Computed values

Ta₂₅NaTe₆Se₄ (P4, #75) | r2SCAN+rVV10 | density 12.31 g/cm³ | energy above competing phases 37 meV/atom | cohesive energy 6.85 eV/atom | states at Fermi level 0.60 per eV per atom
orthorhombic Cr₂B, (010) facet | r²SCAN | surface energy 3.12 J/m2
Hg₂Ir₃Sc₄ (R3̄m, #166), (0001) facet | r²SCAN (remark: on (0001), nearest to Ir and Sc) | barrier to splitting adsorbed H2 in r2SCAN 0.50 eV | barrier to splitting gaseous H2 in r2SCAN 0.34 eV | transition-state energy for splitting H2 in r2SCAN 0.34 eV
CsSH (Pnna, #52) | HSE06 | calculated band gap 4.58 eV
PbRaS₂ (P2₁/c, #14), Tl(Pb) center | the study of a defect (r2SCAN, against HSE06's band edges, with one trapped carrier's self-interaction removed) | defect's formation energy in mid-gap, under the growth that favours it 0.03 eV
Hf2Zr2C3Bi2 (P-3m1), (0001) surface, slab: large | the study of adsorption in BEEF-vdW (on RPBE's structures) | spread of the adsorption energy of O over BEEF-vdW's ensemble 0.26 eV
Sn₁₂GdSr₂RbO₁₆ (P1, #1) | r²SCAN | energy of formation -1.77 eV/atom
NiK₂Te₂ (Immm, #71) | r2SCAN+rVV10 | calculated band gap 0.61 eV
LaBa₃LiTeO₈ (Cmcm, #63) | HSE06 | calculated band gap 4.34 eV
Ti₉Si₂C₆ (P3̄1m, #162) | r²SCAN | net moment 0.00 μB/atom
In₂Pd₉Ta (P4/mmm, #123), (113) facet | r²SCAN | surface energy 1.54 J/m2
ScCaS₂ (R3̄m, #166) | r²SCAN | energy of formation -2.25 eV/atom